* InScBiI (space group P-6m2): PET-OMat-S (machine-learned potential) (remark: doubtful: it includes the strain energy of another functional's geometry) formation energy -0.4 eV atom⁻¹
* monoclinic CsKGe$_2$Br$_6$ (space group Pm, #6): LDA (remark: doubtful: it includes the strain energy of another functional's geometry) formation energy -1.3 eV atom⁻¹
* Mg3Cu3Bi4 (space group P-43m): GGA-PBE formation energy 0.1 eV atom⁻¹
* hexagonal GeC (space group P$\bar{6}$m2, #187): GGA-PBE formation energy 1.5 eV atom⁻¹
* TaSi3C4 (space group P3m1): r²SCAN formation energy -0.2 eV atom⁻¹
* InN (space group P-6m2): LDA formation energy 0.3 eV atom⁻¹; vs observed: InN (P63mc): formation enthalpy = -4.8 kcal/mol (298 K)
* rhombohedral Cd$_2$Zn$_3$S$_5$ (space group R3m, #160): LDA formation energy -0.8 eV atom⁻¹
* rhombohedral HgScF$_4$ (space group R$\bar{3}$m, #166): SevenNet-0 (machine-learned potential) formation energy -2.8 eV atom⁻¹
* trigonal NbWSe$_2$Te$_2$ (space group P3m1, #156): r2SCAN+rVV10 (remark: doubtful: it includes the strain energy of another functional's geometry) formation energy -0.5 eV atom⁻¹
* orthorhombic MoRuSiGe (space group Pmm2, #25): MS2 (remark: doubtful: it includes the strain energy of another functional's geometry) formation energy -0.2 eV atom⁻¹
* Nb2TiRuO8 (space group P2/m): TPSS (remark: doubtful: it includes the strain energy of another functional's geometry) formation energy -2.2 eV atom⁻¹
* tetragonal Ca$_2$BiTaO$_6$ (space group I4/m, #87): GGA-PBE formation energy -2.5 eV atom⁻¹
* monoclinic K$_2$SnCl$_6$: r²SCAN formation energy -1.7 eV atom⁻¹; vs observed: K2SnCl6 (Fm-3m): formation enthalpy = -1518 kJ/mol (single crystal, 298 K)
* B1 ZrN: GGA-PBE formation energy -1.8 eV atom⁻¹; vs observed: formation enthalpy = -365.3 kJ/mol (fcc metal lattice, 298 K)
* monoclinic WHf$_3$O$_8$ (space group C2/m, #12): GGA-PBEsol formation energy -3.1 eV atom⁻¹
* monoclinic Ni$_2$GeSi (space group P2$_1$, #4): GGA-PBE formation energy -0.3 eV atom⁻¹
* orthorhombic Ti$_2$Ni$_2$GeSi (space group Pmn2$_1$, #31): MACE-MPA-0 (machine-learned potential) formation energy -0.8 eV atom⁻¹
* cubic TlAs (space group Pm$\bar{3}$m, #221): GGA-PBEsol formation energy 0.3 eV atom⁻¹
* trigonal Cd$_5$HgZn$_2$Se$_8$ (space group P3m1, #156): GGA-PBEsol (remark: doubtful: it includes the strain energy of another functional's geometry) formation energy -0.5 eV atom⁻¹
* orthorhombic In$_2$GaAlN$_4$ (space group Aem2, #39): PW91 (remark: doubtful: it includes the strain energy of another functional's geometry) formation energy -0.4 eV atom⁻¹
* TlPI4 (space group Cmmm): GGA-PBE (remark: doubtful: it includes the strain energy of another functional's geometry) formation energy -0.3 eV atom⁻¹
* Sc2MnS4Cl2 (space group I4/mmm): PET-OMat-S (machine-learned potential) formation energy -1.3 eV atom⁻¹
* monoclinic ScAlO$_3$ (space group Cm, #8): MACE-MPA-0 (machine-learned potential) formation energy -3.3 eV atom⁻¹
* rhombohedral Al$_4$P$_3$Sb (space group R3m, #160): PET-OMAD-S (machine-learned potential) formation energy -0.4 eV atom⁻¹
* cubic Na$_6$CdI$_8$ (space group Fm$\bar{3}$m, #225): PBE+D3 formation energy -1.5 eV atom⁻¹
* CaGe3Se2S2 (space group P4/mmm): PET-MAD-S 1.6 (machine-learned potential) formation energy -0.7 eV atom⁻¹
* orthorhombic B$_5$P$_2$As$_2$Sb (space group Imm2, #44): SevenNet-l3i5+D3(BJ) (machine-learned potential) formation energy -0.1 eV atom⁻¹
* monoclinic TaW$_2$Ge$_3$Si$_3$ (space group Cm, #8): GGA-PBE (remark: doubtful: it includes the strain energy of another functional's geometry) formation energy -0.2 eV atom⁻¹
* NbReS2Se2 (space group P3m1): LDA formation energy -0.7 eV atom⁻¹
* tetragonal NaGa$_2$ (space group I4/mmm, #139): GGA-PBEsol formation energy -0.1 eV atom⁻¹
* tetragonal ScInAl$_2$As$_4$ (space group I4/mmm, #139): GGA-PBEsol formation energy -0.4 eV atom⁻¹
* tetragonal InSb (space group P4/mmm, #123), relaxed from P4/mmm: GGA-PBEsol formation energy 0.1 eV atom⁻¹; vs observed: InSb (zincblende, F-43m): formation enthalpy = -30.5 kJ/mol (300 K)